Relaxed structures from a DFT study of N on C's site next to interstitial H in SiC (P63mc)

They can include metastable forms and reference structures, such as a clean host or a free molecule. Learned potentials proposed many of the starting structures, and made any amorphous part.

A periodic cell (C79HNSi80, charge +2), relaxed in HSE06:
161
Lattice="-6.1457 10.6446 0 7.6821 -2.6612 -10.0564 -12.2914 -5.3223 0" pbc="T T T"
Si 4.608 -2.659 -10.055
Si 0.004 0 -10.055
Si -1.535 2.663 -10.055
Si 1.539 2.66 -10.054
Si -0.001 5.323 -10.053
C -6.129 -5.303 -8.168
C -3.083 -5.3 -8.175
C -7.663 -2.654 -8.174
C 1.529 -2.659 -8.171
C 4.611 -2.653 -8.17
N -4.61 -2.65 -8.188
C -1.545 -2.647 -8.19
C -9.22 0.001 -8.172
C -6.145 -0.011 -8.179
C -3.08 -0.015 -8.176
C -0.001 0.001 -8.17
C 3.075 0.002 -8.17
C -10.755 2.663 -8.171
C -7.686 2.663 -8.174
C -4.608 2.663 -8.174
C -1.537 2.658 -8.172
C 1.543 2.662 -8.169
C -6.147 5.324 -8.173
C -3.072 5.326 -8.172
C -0.001 5.323 -8.169
Si -3.053 -3.528 -7.619
Si -7.676 4.438 -7.554
Si -4.607 -6.219 -7.547
Si -6.166 -3.551 -7.542
Si 0 -3.551 -7.547
Si -7.691 -0.88 -7.54
Si -4.615 -0.852 -7.547
Si -1.532 -0.879 -7.545
Si 1.536 -0.886 -7.54
Si 4.606 -0.882 -7.539
Si -9.221 1.772 -7.543
Si -6.143 1.781 -7.545
Si -3.075 1.779 -7.541
Si 0.002 1.775 -7.54
Si 3.073 1.772 -7.539
Si -4.605 4.438 -7.542
Si -1.538 4.436 -7.541
Si 1.534 4.436 -7.54
Si -3.075 7.1 -7.542
Si -0.004 7.095 -7.541
H -3.965 -4.259 -5.751
C -9.219 -3.548 -5.65
C -6.127 -3.53 -5.663
C -3.141 -3.509 -5.721
C -7.687 -0.883 -5.652
C -4.62 -0.859 -5.673
C -1.555 -0.911 -5.653
C 1.533 -0.889 -5.65
C -9.22 1.772 -5.65
C -6.143 1.778 -5.656
C -3.071 1.775 -5.652
C -0.006 1.766 -5.65
C -7.655 4.42 -5.659
C -4.604 4.436 -5.651
C -6.165 7.089 -5.654
C -3.079 7.098 -5.651
C -7.678 -6.204 -5.65
C -10.76 -0.89 -5.649
C -12.297 1.774 -5.649
C -10.742 4.432 -5.642
C -1.537 4.435 -5.65
Si -6.152 -5.325 -5.018
Si -7.695 -2.653 -5.029
Si -1.516 -2.664 -5.003
Si -4.668 -2.564 -4.991
Si -9.228 -0.003 -5.026
Si -6.165 0.018 -5.028
Si -3.069 0.013 -5.025
Si -0.001 -0.006 -5.026
Si 3.07 0.001 -5.026
Si -10.762 2.638 -5.022
Si -7.675 2.637 -5.025
Si -4.605 2.664 -5.026
Si -1.534 2.664 -5.027
Si 1.531 2.658 -5.028
Si -9.161 5.158 -4.954
Si -6.125 5.318 -5.02
Si -3.068 5.324 -5.027
Si -0.003 5.319 -5.029
Si -4.611 7.985 -5.027
Si -1.541 7.983 -5.026
C -9.221 -5.323 -3.143
C -10.759 -2.663 -3.14
C -7.681 -2.662 -3.147
C -4.61 -2.653 -3.14
C -12.293 -0.001 -3.14
C -9.221 -0.001 -3.139
C -6.145 0.001 -3.147
C -3.076 0 -3.145
C -0.006 -0.005 -3.143
C -13.83 2.661 -3.14
C -10.756 2.659 -3.137
C -7.681 2.66 -3.143
C -4.609 2.661 -3.143
C -1.536 2.661 -3.139
C -12.291 5.326 -3.144
C -9.212 5.321 -3.128
C -6.143 5.32 -3.141
C -3.071 5.323 -3.139
C -7.696 7.972 -3.143
C -4.614 7.981 -3.143
Si -10.758 -4.439 -2.516
Si -7.687 -4.435 -2.513
Si -12.293 -1.774 -2.517
Si -9.22 -1.777 -2.519
Si -6.156 -1.767 -2.505
Si -3.073 -1.765 -2.503
Si -13.828 0.887 -2.517
Si -10.759 0.882 -2.516
Si -7.681 0.885 -2.515
Si -4.61 0.89 -2.512
Si -1.537 0.888 -2.513
Si -15.368 3.548 -2.515
Si -12.295 3.548 -2.514
Si -9.217 3.528 -2.497
Si -6.141 3.545 -2.509
Si -3.072 3.548 -2.513
Si -10.762 6.212 -2.511
Si -7.667 6.205 -2.498
Si -4.605 6.209 -2.511
Si -6.145 8.87 -2.513
C -10.758 -4.436 -0.623
C -12.292 -1.766 -0.606
C -9.217 -1.775 -0.626
C -6.145 -1.773 -0.621
C -13.825 0.888 -0.609
C -10.76 0.886 -0.609
C -7.68 0.89 -0.626
C -4.61 0.887 -0.622
C -1.536 0.889 -0.621
C -15.367 3.548 -0.624
C -9.218 3.547 -0.617
C -6.145 3.548 -0.62
C -3.073 3.548 -0.62
C -12.292 3.551 -0.624
C -13.828 6.21 -0.624
C -10.752 6.212 -0.627
C -7.68 6.208 -0.617
C -4.608 6.21 -0.62
C -9.217 8.873 -0.62
C -6.149 8.869 -0.624
Si -10.75 -2.665 -0.017
Si -7.68 -2.663 -0.005
Si -12.297 0.005 -0.045
Si -9.208 0 -0.023
Si -6.144 0.001 -0.001
Si -0.003 -0.002 -0.004
Si -13.831 2.671 -0.011
Si -10.758 2.669 -0.007
Si -4.611 2.66 0
Si -1.542 2.66 -0.006
Si -15.365 5.322 -0.006
Si -12.291 5.327 -0.004
Si -3.079 5.32 -0.007
Si -10.753 7.986 0.001
Si -4.612 7.983 -0.002

A periodic cell (C79HNSi80), relaxed in HSE06:
161
Lattice="-6.1457 10.6446 0 7.6821 -2.6612 -10.0564 -12.2914 -5.3223 0" pbc="T T T"
Si 1.533 -2.665 -10.053
Si 0.002 0.002 -10.055
Si 3.072 0 -10.054
Si 6.143 0.001 -10.052
Si 1.539 2.668 -10.053
Si 4.607 2.663 -10.054
Si -0.01 -5.327 -10.041
Si -9.221 0.012 -10.041
C -6.146 -5.321 -8.169
C -3.087 -5.28 -8.209
C -7.686 -2.651 -8.169
C -4.617 -2.652 -8.173
C -1.536 -2.656 -8.171
C 1.522 -2.674 -8.168
C 4.597 -2.66 -8.172
C -6.149 0.005 -8.178
C -3.073 0 -8.171
C 0.002 0.007 -8.17
C 3.068 0 -8.169
C -9.203 0.069 -8.158
N -7.596 2.613 -8.248
C -10.796 2.653 -8.21
C -4.613 2.661 -8.177
C -1.539 2.662 -8.171
C 1.542 2.68 -8.168
C -6.196 5.274 -8.158
C -3.084 5.319 -8.17
C -0.006 5.321 -8.171
Si -3.076 -3.535 -7.551
Si -6.118 1.758 -7.558
Si -0.013 7.094 -7.552
Si -4.585 -6.222 -7.547
Si -0.02 -3.576 -7.54
Si -6.15 -3.549 -7.544
Si -7.695 -0.871 -7.542
Si -4.61 -0.886 -7.543
Si -1.533 -0.884 -7.541
Si 1.531 -0.892 -7.541
Si 4.61 -0.884 -7.544
Si -3.071 1.772 -7.542
Si 0.004 1.784 -7.541
Si 3.071 1.778 -7.542
Si -9.223 1.906 -7.5
Si -7.798 4.374 -7.499
Si -4.629 4.437 -7.54
Si -1.542 4.436 -7.542
Si 1.55 4.466 -7.54
Si -3.082 7.095 -7.543
H -9.104 3.485 -6.976
C -7.684 -6.209 -5.651
C -9.22 -3.548 -5.65
C -6.146 -3.548 -5.651
C -3.075 -3.546 -5.656
C -7.682 -0.891 -5.65
C -4.612 -0.885 -5.653
C -12.292 1.775 -5.657
C -6.158 1.781 -5.675
C -3.077 1.775 -5.653
C -0.001 1.776 -5.65
C -10.757 4.437 -5.65
C -1.536 4.437 -5.652
C -3.074 7.097 -5.651
C -10.754 -0.887 -5.647
C -1.537 -0.885 -5.649
C 1.535 -0.887 -5.65
C -9.208 1.751 -5.622
C -7.657 4.439 -5.621
C -4.606 4.437 -5.649
C -6.147 7.097 -5.648
Si -6.145 -5.323 -5.031
Si -7.681 -2.664 -5.031
Si -4.61 -2.662 -5.031
Si -1.538 -2.662 -5.03
Si -9.216 -0.013 -5.018
Si -6.15 -0.001 -5.034
Si -3.074 0 -5.03
Si 0 0.002 -5.028
Si 3.073 0 -5.032
Si -10.752 2.66 -5.029
Si -7.683 2.663 -5.005
Si -4.611 2.665 -5.034
Si -1.538 2.663 -5.032
Si 1.536 2.661 -5.029
Si -9.216 5.322 -5.028
Si -6.133 5.329 -5.015
Si -3.071 5.324 -5.029
Si 0.001 5.325 -5.032
Si -4.61 7.984 -5.031
Si -1.536 7.984 -5.033
C -9.217 -5.324 -3.142
C -10.755 -2.664 -3.139
C -7.682 -2.664 -3.144
C -4.61 -2.661 -3.143
C -12.291 0 -3.146
C -9.217 -0.007 -3.134
C -6.147 0.001 -3.147
C -3.075 0 -3.145
C 0.001 0.001 -3.139
C -13.827 2.66 -3.144
C -10.753 2.658 -3.142
C -7.676 2.658 -3.129
C -4.613 2.659 -3.147
C -1.54 2.662 -3.148
C -12.29 5.321 -3.142
C -9.216 5.322 -3.141
C -6.138 5.326 -3.131
C -3.073 5.323 -3.142
C -7.683 7.983 -3.144
C -4.608 7.984 -3.144
Si -10.751 -4.438 -2.51
Si -7.679 -4.436 -2.519
Si -12.295 -1.774 -2.518
Si -9.216 -1.777 -2.511
Si -6.147 -1.776 -2.513
Si -3.073 -1.775 -2.514
Si -13.826 0.885 -2.516
Si -10.753 0.883 -2.513
Si -7.681 0.883 -2.507
Si -4.611 0.886 -2.514
Si -1.539 0.889 -2.517
Si -15.363 3.546 -2.519
Si -12.288 3.546 -2.517
Si -9.217 3.548 -2.512
Si -3.074 3.548 -2.515
Si -6.142 3.551 -2.506
Si -10.752 6.209 -2.515
Si -7.679 6.21 -2.511
Si -4.605 6.214 -2.505
Si -6.146 8.868 -2.516
C -10.743 -4.443 -0.601
C -12.297 -1.774 -0.632
C -9.215 -1.775 -0.626
C -6.153 -1.779 -0.619
C -13.828 0.885 -0.625
C -10.754 0.885 -0.622
C -7.681 0.887 -0.618
C -4.614 0.886 -0.622
C -1.541 0.892 -0.631
C -15.36 3.547 -0.622
C -12.288 3.546 -0.624
C -9.217 3.548 -0.621
C -3.075 3.55 -0.623
C -6.143 3.553 -0.617
C -13.823 6.205 -0.62
C -10.752 6.21 -0.624
C -7.681 6.21 -0.621
C -4.606 6.221 -0.613
C -9.221 8.871 -0.622
C -6.147 8.868 -0.629
Si -10.757 -2.647 -0.01
Si -12.292 -0.002 -0.002
Si -9.217 -0.001 0.001
Si -3.076 0.001 -0.001
Si -0.015 -0.006 -0.012
Si -13.822 2.655 -0.007
Si -10.752 2.658 -0.001
Si -15.343 5.31 -0.036
Si -12.283 5.319 -0.007
Si -9.217 5.322 0
Si -10.758 7.984 0.001
Si -7.684 7.984 0

A periodic cell (C79HNSi80, charge +2), relaxed in DD-r2SCAN (15.1% exact exchange):
161
Lattice="-6.1389 10.6329 0 7.6736 -2.6582 -10.0476 -12.2778 -5.3164 0" pbc="T T T"
Si 0.004 0 -10.046
Si -1.534 2.66 -10.046
Si 1.537 2.657 -10.045
Si -0.001 5.317 -10.044
C -6.123 -5.298 -8.161
C -3.08 -5.292 -8.167
C -7.655 -2.651 -8.167
C 1.527 -2.656 -8.164
C 4.606 -2.65 -8.163
N -4.606 -2.646 -8.182
C -1.543 -2.644 -8.185
C -9.21 0.001 -8.165
C -6.138 -0.011 -8.172
C -3.077 -0.015 -8.168
C -0.001 0.001 -8.163
C 3.071 0.002 -8.163
C -10.743 2.66 -8.164
C -7.678 2.661 -8.167
C -4.604 2.66 -8.167
C -1.536 2.655 -8.165
C 1.541 2.659 -8.163
C -6.141 5.319 -8.166
C -3.069 5.32 -8.165
C -0.001 5.317 -8.163
Si -3.05 -3.52 -7.614
Si -4.603 -6.212 -7.541
Si -6.161 -3.547 -7.536
Si 0 -3.547 -7.54
Si -7.683 -0.879 -7.534
Si -1.531 -0.878 -7.538
Si 1.534 -0.885 -7.534
Si 4.6 -0.882 -7.533
Si -4.61 -0.85 -7.54
Si -9.211 1.77 -7.536
Si -6.137 1.78 -7.539
Si -3.071 1.778 -7.534
Si 0.002 1.773 -7.534
Si 3.069 1.77 -7.533
Si -7.668 4.434 -7.547
Si -4.6 4.433 -7.536
Si -1.536 4.431 -7.534
Si 1.532 4.431 -7.534
Si -3.072 7.092 -7.535
Si -0.004 7.088 -7.535
H -3.922 -4.27 -5.743
C -6.122 -3.526 -5.659
C -3.136 -3.49 -5.72
C -4.617 -0.858 -5.668
C -6.136 1.776 -5.651
C -7.648 4.416 -5.653
C -7.669 -6.198 -5.645
C -9.209 -3.544 -5.646
C -10.748 -0.889 -5.644
C -7.679 -0.882 -5.647
C -1.552 -0.91 -5.649
C 1.532 -0.888 -5.646
C -12.284 1.771 -5.645
C -9.21 1.77 -5.645
C -3.068 1.773 -5.647
C -0.006 1.765 -5.646
C -10.731 4.425 -5.637
C -4.599 4.431 -5.646
C -1.536 4.43 -5.645
C -6.156 7.081 -5.649
C -3.075 7.09 -5.646
Si -6.145 -5.318 -5.013
Si -7.687 -2.65 -5.024
Si -1.512 -2.661 -5
Si -4.662 -2.563 -4.991
Si -9.218 -0.004 -5.022
Si -6.158 0.018 -5.024
Si -3.066 0.012 -5.021
Si -0.001 -0.005 -5.022
Si 3.066 0.001 -5.022
Si -10.751 2.633 -5.017
Si -7.667 2.632 -5.02
Si -4.6 2.661 -5.021
Si -1.533 2.661 -5.022
Si 1.529 2.655 -5.023
Si -6.118 5.313 -5.016
Si -3.065 5.318 -5.022
Si -0.004 5.313 -5.025
Si -4.605 7.976 -5.022
Si -1.539 7.974 -5.022
Si -9.153 5.138 -4.943
C -9.211 -5.317 -3.14
C -10.747 -2.66 -3.138
C -7.672 -2.659 -3.145
C -4.605 -2.65 -3.14
C -12.28 -0.001 -3.138
C -9.211 -0.001 -3.137
C -6.139 0.001 -3.145
C -3.073 0 -3.143
C -0.006 -0.005 -3.141
C -13.815 2.658 -3.137
C -10.745 2.655 -3.135
C -7.673 2.656 -3.14
C -4.604 2.658 -3.14
C -1.535 2.658 -3.137
C -12.278 5.32 -3.142
C -9.202 5.314 -3.124
C -6.136 5.314 -3.138
C -3.068 5.317 -3.137
C -7.686 7.963 -3.142
C -4.609 7.972 -3.141
Si -10.746 -4.433 -2.514
Si -7.679 -4.43 -2.511
Si -12.28 -1.772 -2.515
Si -9.21 -1.776 -2.516
Si -6.149 -1.766 -2.504
Si -3.07 -1.764 -2.503
Si -13.813 0.886 -2.515
Si -10.747 0.88 -2.514
Si -7.673 0.884 -2.512
Si -4.605 0.889 -2.51
Si -1.535 0.887 -2.511
Si -15.351 3.544 -2.513
Si -12.282 3.544 -2.511
Si -9.207 3.522 -2.493
Si -6.134 3.541 -2.507
Si -3.069 3.544 -2.511
Si -10.751 6.205 -2.51
Si -7.658 6.199 -2.496
Si -4.6 6.202 -2.509
Si -6.138 8.86 -2.51
C -10.746 -4.43 -0.622
C -12.278 -1.764 -0.606
C -9.207 -1.773 -0.626
C -6.139 -1.771 -0.621
C -13.81 0.887 -0.609
C -10.749 0.885 -0.609
C -7.671 0.888 -0.626
C -4.605 0.886 -0.622
C -1.535 0.889 -0.621
C -15.35 3.545 -0.623
C -12.278 3.547 -0.624
C -9.208 3.542 -0.616
C -6.138 3.544 -0.62
C -3.069 3.545 -0.62
C -13.813 6.203 -0.624
C -10.74 6.205 -0.627
C -7.671 6.202 -0.618
C -4.603 6.203 -0.62
C -9.207 8.863 -0.621
C -6.142 8.859 -0.624
Si -10.739 -2.661 -0.016
Si -7.671 -2.66 -0.005
Si -12.284 0.006 -0.046
Si -9.198 0 -0.023
Si -6.138 0.001 -0.001
Si -3.071 0.003 0
Si -0.003 -0.001 -0.004
Si -13.816 2.668 -0.01
Si -10.747 2.665 -0.006
Si -4.606 2.657 0
Si -1.541 2.657 -0.006
Si -15.349 5.317 -0.006
Si -12.278 5.321 -0.004
Si -3.076 5.314 -0.007
Si -10.742 7.978 0
Si -4.607 7.975 -0.002

A periodic cell (C79HNSi80), relaxed in DD-r2SCAN (15.1% exact exchange):
161
Lattice="-6.1389 10.6329 0 7.6736 -2.6582 -10.0476 -12.2778 -5.3164 0" pbc="T T T"
Si -0.01 -5.322 -10.032
Si -1.533 -2.66 -10.046
Si 1.531 -2.663 -10.044
Si -9.21 0.012 -10.032
Si 0.003 0.001 -10.046
Si 3.069 0 -10.045
Si 6.137 0.001 -10.043
Si 1.538 2.665 -10.044
Si 4.602 2.66 -10.045
Si -3.073 5.317 -10.046
C -6.139 -5.315 -8.162
C -3.084 -5.274 -8.202
C -1.534 -2.653 -8.163
C 1.52 -2.672 -8.161
C 4.592 -2.657 -8.165
C -7.677 -2.649 -8.162
C -4.612 -2.65 -8.166
C -6.142 0.005 -8.17
C -3.069 0 -8.164
C 0.002 0.006 -8.163
C 3.065 -0.001 -8.162
C -9.193 0.068 -8.151
C -10.784 2.65 -8.203
N -7.585 2.607 -8.243
C -4.607 2.657 -8.17
C -1.537 2.659 -8.164
C 1.54 2.677 -8.161
C -6.188 5.269 -8.151
C -3.08 5.313 -8.163
C -0.006 5.314 -8.164
Si -6.11 1.756 -7.552
Si -4.579 -6.216 -7.54
Si -0.019 -3.572 -7.533
Si -6.143 -3.545 -7.537
Si -3.073 -3.532 -7.545
Si -7.686 -0.871 -7.535
Si -4.604 -0.886 -7.536
Si -1.531 -0.884 -7.534
Si 1.53 -0.892 -7.535
Si 4.605 -0.884 -7.537
Si -3.067 1.77 -7.535
Si 0.004 1.781 -7.534
Si 3.068 1.776 -7.536
Si -9.213 1.905 -7.494
Si -7.791 4.368 -7.492
Si -4.624 4.432 -7.534
Si -1.54 4.43 -7.535
Si 1.548 4.46 -7.533
Si -3.078 7.087 -7.536
Si -0.013 7.085 -7.546
H -9.089 3.477 -6.983
C -3.071 -3.543 -5.651
C -12.278 1.772 -5.652
C -6.151 1.778 -5.671
C -7.675 -6.202 -5.646
C -9.21 -3.544 -5.645
C -6.139 -3.545 -5.646
C -10.742 -0.886 -5.642
C -7.673 -0.89 -5.645
C -4.607 -0.884 -5.648
C -1.535 -0.884 -5.644
C 1.533 -0.886 -5.645
C -9.198 1.75 -5.617
C -3.073 1.773 -5.648
C -0.001 1.773 -5.645
C -10.745 4.432 -5.645
C -7.649 4.434 -5.615
C -4.601 4.432 -5.644
C -1.535 4.431 -5.647
C -6.14 7.088 -5.643
C -3.071 7.089 -5.646
Si -6.138 -5.317 -5.027
Si -7.672 -2.661 -5.027
Si -4.605 -2.659 -5.026
Si -1.536 -2.659 -5.026
Si -9.206 -0.012 -5.013
Si -6.143 -0.002 -5.03
Si -3.07 0 -5.025
Si 0.001 0.001 -5.023
Si 3.07 0 -5.027
Si -10.741 2.656 -5.023
Si -7.674 2.659 -5
Si -4.605 2.662 -5.029
Si -1.536 2.66 -5.027
Si 1.534 2.658 -5.024
Si -9.206 5.316 -5.022
Si -6.127 5.322 -5.011
Si -3.067 5.317 -5.024
Si 0.001 5.318 -5.027
Si -4.605 7.974 -5.027
Si -1.534 7.974 -5.028
C -9.207 -5.318 -3.14
C -10.743 -2.662 -3.136
C -7.673 -2.661 -3.141
C -4.605 -2.658 -3.141
C -12.277 0 -3.143
C -9.206 -0.007 -3.132
C -6.14 0.001 -3.144
C -3.071 -0.001 -3.142
C 0.001 0.001 -3.137
C -13.811 2.657 -3.141
C -10.741 2.655 -3.139
C -7.668 2.655 -3.126
C -4.608 2.656 -3.144
C -1.538 2.658 -3.146
C -12.276 5.315 -3.139
C -9.206 5.316 -3.138
C -6.132 5.319 -3.128
C -3.069 5.317 -3.139
C -7.674 7.974 -3.142
C -4.603 7.975 -3.142
Si -10.739 -4.434 -2.508
Si -7.67 -4.432 -2.517
Si -12.281 -1.773 -2.516
Si -9.205 -1.776 -2.509
Si -6.14 -1.774 -2.511
Si -3.069 -1.773 -2.512
Si -13.811 0.883 -2.514
Si -10.741 0.882 -2.51
Si -7.673 0.882 -2.505
Si -4.605 0.885 -2.512
Si -1.537 0.888 -2.515
Si -15.346 3.541 -2.517
Si -12.275 3.542 -2.514
Si -9.207 3.543 -2.509
Si -6.134 3.547 -2.504
Si -3.07 3.544 -2.512
Si -10.74 6.202 -2.513
Si -7.67 6.203 -2.509
Si -4.6 6.206 -2.503
Si -6.139 8.858 -2.513
C -10.73 -4.438 -0.6
C -12.283 -1.772 -0.631
C -9.205 -1.773 -0.626
C -6.146 -1.778 -0.618
C -13.812 0.884 -0.624
C -10.742 0.883 -0.621
C -7.672 0.886 -0.618
C -4.608 0.885 -0.622
C -1.539 0.89 -0.631
C -15.342 3.543 -0.622
C -12.274 3.542 -0.624
C -9.207 3.544 -0.62
C -6.136 3.548 -0.616
C -3.072 3.546 -0.622
C -13.808 6.198 -0.62
C -10.74 6.202 -0.623
C -7.673 6.203 -0.62
C -4.601 6.214 -0.613
C -9.21 8.86 -0.622
C -6.14 8.858 -0.629
Si -10.744 -2.644 -0.01
Si -12.279 -0.002 -0.002
Si -3.072 0.001 -0.001
Si -0.015 -0.007 -0.011
Si -13.807 2.652 -0.007
Si -10.74 2.655 0
Si -15.325 5.303 -0.037
Si -12.269 5.313 -0.007
Si -9.206 5.316 0
Si -7.675 7.975 0

A periodic cell (C79HNSi80, charge +2), relaxed in r2SCAN:
161
Lattice="-6.1558 10.6621 0 7.6947 -2.6655 -10.0771 -12.3115 -5.3311 0" pbc="T T T"
Si 0.004 0 -10.075
Si -1.538 2.668 -10.075
Si 1.541 2.664 -10.074
Si -0.001 5.332 -10.074
C -6.14 -5.313 -8.185
C -3.089 -5.306 -8.19
C -7.677 -2.658 -8.192
N -4.619 -2.653 -8.208
C 1.532 -2.663 -8.188
C 4.618 -2.657 -8.187
C -1.546 -2.65 -8.21
C -9.235 0.002 -8.189
C -6.156 -0.01 -8.196
C -3.086 -0.014 -8.192
C -0.001 0.001 -8.187
C 3.079 0.002 -8.187
C -10.773 2.668 -8.188
C -7.699 2.669 -8.191
C -4.616 2.668 -8.191
C -1.54 2.662 -8.189
C 1.545 2.667 -8.187
C -6.158 5.333 -8.19
C -3.078 5.335 -8.19
C -0.001 5.332 -8.187
Si -4.615 -6.228 -7.564
Si -6.179 -3.558 -7.557
Si 0 -3.557 -7.562
Si -3.057 -3.528 -7.636
Si -7.704 -0.882 -7.556
Si -1.535 -0.88 -7.56
Si 1.538 -0.887 -7.556
Si 4.613 -0.884 -7.555
Si -4.623 -0.85 -7.561
Si -9.237 1.775 -7.558
Si -6.154 1.785 -7.561
Si -3.08 1.783 -7.556
Si 0.002 1.778 -7.556
Si 3.077 1.775 -7.555
Si -7.69 4.446 -7.569
Si -4.613 4.446 -7.558
Si -1.541 4.443 -7.557
Si 1.536 4.443 -7.556
Si -3.08 7.111 -7.557
Si -0.004 7.107 -7.557
H -3.915 -4.293 -5.763
C -7.69 -6.215 -5.662
C -9.234 -3.554 -5.663
C -6.139 -3.536 -5.676
C -3.144 -3.49 -5.739
C -10.778 -0.891 -5.661
C -7.7 -0.885 -5.664
C -4.631 -0.859 -5.684
C -1.556 -0.912 -5.665
C 1.536 -0.89 -5.662
C -12.318 1.776 -5.662
C -9.235 1.774 -5.662
C -6.154 1.782 -5.668
C -3.076 1.778 -5.664
C -0.006 1.77 -5.662
C -10.761 4.436 -5.654
C -7.669 4.427 -5.669
C -4.612 4.443 -5.663
C -1.541 4.442 -5.662
C -6.172 7.1 -5.666
C -3.083 7.11 -5.663
Si -6.163 -5.333 -5.028
Si -7.708 -2.658 -5.039
Si -1.516 -2.669 -5.016
Si -4.675 -2.571 -5.008
Si -9.243 -0.004 -5.037
Si -6.175 0.018 -5.038
Si -3.074 0.012 -5.036
Si -0.001 -0.005 -5.036
Si 3.075 0.001 -5.036
Si -10.781 2.638 -5.031
Si -7.688 2.639 -5.034
Si -4.612 2.668 -5.036
Si -1.537 2.668 -5.037
Si 1.533 2.663 -5.038
Si -9.179 5.143 -4.952
Si -6.134 5.328 -5.03
Si -3.074 5.333 -5.037
Si -0.004 5.327 -5.04
Si -4.617 7.999 -5.037
Si -1.543 7.996 -5.037
C -7.694 -2.667 -3.154
C -6.156 0.001 -3.154
C -3.081 0 -3.153
C -0.006 -0.005 -3.15
C -12.312 5.334 -3.151
C -7.707 7.985 -3.151
C -4.622 7.994 -3.15
C -9.236 -5.332 -3.15
C -10.777 -2.668 -3.147
C -4.618 -2.657 -3.15
C -12.314 -0.001 -3.147
C -9.237 -0.001 -3.146
C -13.853 2.666 -3.147
C -10.774 2.662 -3.144
C -7.694 2.663 -3.149
C -4.616 2.665 -3.15
C -1.539 2.665 -3.146
C -9.227 5.327 -3.131
C -6.153 5.328 -3.147
C -3.077 5.331 -3.146
Si -10.776 -4.445 -2.521
Si -7.7 -4.442 -2.518
Si -12.314 -1.777 -2.523
Si -9.236 -1.781 -2.524
Si -6.166 -1.771 -2.512
Si -3.078 -1.769 -2.511
Si -13.851 0.888 -2.523
Si -10.777 0.882 -2.521
Si -7.694 0.886 -2.52
Si -4.617 0.891 -2.517
Si -1.539 0.89 -2.519
Si -9.232 3.53 -2.5
Si -15.393 3.554 -2.52
Si -12.316 3.553 -2.519
Si -6.151 3.551 -2.514
Si -3.078 3.554 -2.519
Si -10.781 6.223 -2.517
Si -7.679 6.216 -2.503
Si -4.613 6.219 -2.516
Si -6.155 8.884 -2.518
C -10.775 -4.441 -0.624
C -12.312 -1.769 -0.609
C -9.232 -1.777 -0.628
C -6.156 -1.776 -0.623
C -13.849 0.89 -0.612
C -10.778 0.887 -0.611
C -7.692 0.891 -0.628
C -4.617 0.889 -0.624
C -1.539 0.891 -0.623
C -15.392 3.555 -0.625
C -12.312 3.557 -0.625
C -9.234 3.552 -0.617
C -6.155 3.554 -0.622
C -3.078 3.554 -0.622
C -13.851 6.22 -0.625
C -10.77 6.222 -0.629
C -7.693 6.219 -0.62
C -4.615 6.22 -0.622
C -9.233 8.887 -0.623
C -6.159 8.884 -0.625
Si -10.768 -2.668 -0.016
Si -7.693 -2.667 -0.005
Si -12.318 0.006 -0.048
Si -9.224 0 -0.023
Si -6.155 0.001 -0.001
Si -3.079 0.003 0
Si -0.003 -0.001 -0.004
Si -13.854 2.675 -0.01
Si -10.777 2.672 -0.006
Si -4.619 2.664 0
Si -1.545 2.664 -0.006
Si -15.391 5.332 -0.006
Si -12.312 5.336 -0.004
Si -3.084 5.329 -0.007
Si -10.771 8 0.001
Si -4.62 7.997 -0.002
